DFT results

the gas-phase oxidative addition Rh(C2H4)(acac) + H2O → RhH(C2H4)(acac)(OH), acac: acetylacetonate / transition-state theory with Eckart tunneling on r²SCAN-D4//ωB97X-D3(BJ) (remark: the same calculation in ωB97M-V missed its lab check on rates; may be far slower at low pressure) / log10 of the high-pressure-limit rate constant (cm³ molecule⁻¹ s⁻¹) at 100 °C -11.0 / log10 of the high-pressure-limit rate constant (cm³ molecule⁻¹ s⁻¹) at 200 °C -11.5 / log10 of the high-pressure-limit rate constant (cm³ molecule⁻¹ s⁻¹) at 300 °C -11.8 / log10 of the high-pressure-limit rate constant (cm³ molecule⁻¹ s⁻¹) at 400 °C -12.1
H2O oxidative addition at the (acac)Ir fragment to form (acac)IrH(OH) in the gas phase, acac: acetylacetonate / transition-state theory with Eckart tunneling on ωB97M-V//ωB97X-D3(BJ) (remark: this method missed its lab check on rates; in ωB97M-V at 300 °C it's limited by collisions, so only an upper bound; overstated, as the saddle lies below the reactants; may be far slower at low pressure) / log10 of the high-pressure-limit rate constant (cm³ molecule⁻¹ s⁻¹) at 100 °C -9.3 / log10 of the high-pressure-limit rate constant (cm³ molecule⁻¹ s⁻¹) at 200 °C -9.2 / log10 of the high-pressure-limit rate constant (cm³ molecule⁻¹ s⁻¹) at 300 °C -9.2 / log10 of the high-pressure-limit rate constant (cm³ molecule⁻¹ s⁻¹) at 400 °C -9.3